Simulation summary

At the PBEsol level, Ac2SeSTe in P3m1 shows a maximum phonon frequency at Γ (simulation cell) of 234.7 1/cm and an enthalpy of mixing ΔH_mix from the P3̄m1 end members Ac₂S₂Te and Ac₂Se₂Te of 13.88 meV per atom.
According to r²SCAN, Mg₂Au₄Se₅S₃ in P1 has a maximum phonon frequency at Γ (simulation cell) of 352.2 1/cm and an enthalpy of mixing ΔH_mix from the I41/a end members MgAu₂Se₄ and MgAu₂S₄ of 2.016 meV per atom.
At the HSE06 level, SrAg3AlGa in P63/mmc shows a maximum phonon frequency at Γ (simulation cell) of 260.4 1/cm and an enthalpy of mixing ΔH_mix from the P6/mmm end members SrAg₃Ga₂ and SrAg₃Al₂ of 4.127 meV per atom.
At the HSE06 level, Zn₂Cd₂SeS₂Te in Cm shows a maximum phonon frequency at Γ (simulation cell) of 278.8 1/cm and an enthalpy of mixing ΔH_mix from the Cm end members Zn₄SeS₂Te and Cd₄SeS₂Te of 3.115 meV per atom.
According to r²SCAN, rock-salt CaO in Fm-3m has a maximum phonon frequency at Γ (simulation cell) of 401.8 1/cm.
According to LDA, Sn3Si4Ge2C3 in Cm has a maximum phonon frequency at Γ (simulation cell) of 720.3 1/cm.
According to PET-OMAD-S (machine-learned potential), Cu₂GeSTe₂ in Cm has a maximum phonon frequency at Γ (simulation cell) of 303.5 1/cm.
At the r2SCAN+D3(BJ) level, AgAuN₄Te₂ in P1̄ shows a maximum phonon frequency at Γ (simulation cell) of 2401 1/cm.
According to r2SCAN+D3(BJ), HfSe2Br2 in C2/m has a maximum phonon frequency at Γ (simulation cell) of 316.9 1/cm.
According to PBE0, VInF3 in Pm-3m (-2% biaxial strain in the (111) plane) has a maximum phonon frequency at Γ (simulation cell) of 500.6 1/cm, a largest on-site spin moment of 2.439 μB, an energy relative to the unstrained structure of 3.324 meV per atom and a half-trace of the in-plane stress tensor (compression negative) of -1.806 GPa.
According to PET-OMat-S (machine-learned potential), BaYAg4 in C2/m has a maximum phonon frequency at Γ (simulation cell) of 144.2 1/cm.
According to PET-MAD-S 1.6+D3(BJ) (machine-learned potential), Te₂AsPCl₂ in Pm has a maximum phonon frequency at Γ (simulation cell) of 321.1 1/cm and an enthalpy of mixing ΔH_mix from the P3m1 end members TeAsCl and TePCl of -16.64 meV per atom.
At the r2SCAN+rVV10 level, NiFBr in P2₁/m shows a maximum phonon frequency at Γ (simulation cell) of 388.9 1/cm and a largest on-site spin moment of 1.638 μB.
According to SevenNet-l3i5 (machine-learned potential), VRuAu₂ in P4/mmm has a maximum phonon frequency at Γ (simulation cell) of 193.6 1/cm.
According to PBEsol, Nb₃Pd in Pm3̄n has a maximum phonon frequency at Γ (simulation cell) of 242.7 1/cm, a Poisson's ratio (Voigt–Reuss–Hill average) of 0.333, a longitudinal acoustic velocity (polycrystalline average) of 5.668 km/s, a speed of sound (shear waves, polycrystal) of 2.835 km/s and an elastic-constant Debye temperature T_D of 369.1 K.
According to r²SCAN, O3-NaCoO2 in R-3m has a maximum phonon frequency at Γ (simulation cell) of 599.6 1/cm.